formula, space group, method, bulk elastic modulus [GPa], measured
Sc6B8NCl, "R3m, No. 160", DFT (r2SCAN), 159, -
YCr4C4, "P4_2/nmc, No. 137", DFT (r2SCAN), 155, -
Cr4Si2O9F2, "P321, No. 150", r2SCAN+U+rVV10, 70, -
Ce8Pt2ZrO20, "C2/m, No. 12", r2SCAN+U, 188, -
InGaO3, "Pna2_1, No. 33", DFT-LDA, 196, -
PdPt4Ag5F2, "P-3m1, No. 164", DFT (r2SCAN), 164, -
Co7Zn2, "C2/m, No. 12", DFT (r2SCAN), 184, -
Ga3Zr8Si5Te8, Pm, DFT (r2SCAN), 40, -
tetraphosphorus trisulfide diiodide, "Pnma, No. 62", r2SCAN+rVV10, 12, -
Sr3LaAsTe2Se, "R3m, No. 160", r2SCAN+rVV10, 45, -
AgGa2O3(OH), "Pmn2_1, No. 31", DFT (r2SCAN), 137, -
Ta7Nb12N20, "R-3m, No. 166", DFT (r2SCAN), 327, -
CuAl5O9, "P-3, No. 147", DFT (r2SCAN), 246, -
NdMo6O2S6, "R-3, No. 148", DFT (r2SCAN), 106, -
Rb2TiF6, P-3m1, r2SCAN+U+rVV10, 35, -
BaLa4Au4, Immm, DFT (r2SCAN), 44, -
Tl3NbS4, "I-43m, No. 217", r2SCAN+rVV10, 28, -
Cu2CdGeO4, C2/c, DFT (r2SCAN), 149, -
KSr3N6, "P4/nmm, No. 129", r2SCAN+rVV10, 34, -
pentacopper silicide, "P-62m, No. 189", DFT (r2SCAN), 167, -
Ti4N5H, "I4, No. 79", DFT (r2SCAN), 245, -
Cu8ZnSi, I4/mmm, DFT (r2SCAN), 149, -
Hf5Te4, I4/m, DFT (PBEsol), 86, -
Nb6ZnC3Sb2, "Cmcm, No. 63", DFT (r2SCAN), 178, -
Co15AuGa16, Fm-3m, DFT (r2SCAN), 178, -
ScTi8O6, "P2/c, No. 13", DFT (r2SCAN), 177, -
Sr3PbAl2Sb2O12, Pn-3m, DFT (r2SCAN), 178, -
YCuMg3S5, "Pnnm, No. 58", DFT (r2SCAN), 77, -
Sc4Se3SCl4, "Pm, No. 6", r2SCAN+D4, 23, -
Sc6As5Te, "C2/m, No. 12", DFT (r2SCAN), 88, -
Mn4Fe3CuAs4, P4/nmm, DFT (r2SCAN), 95, -
aluminium, "P4_132, No. 213", DFT (PBEsol), 75, Al (Fm-3m): bulk modulus = 75 GPa (293 K)